First-principles data

We ran SCAN on wurtzite silicon carbide (started as wurtzite) (remark: doubtful: it includes the strain energy of another functional's geometry) and found that its energy relative to the R3m structure is 2.58 meV/atom.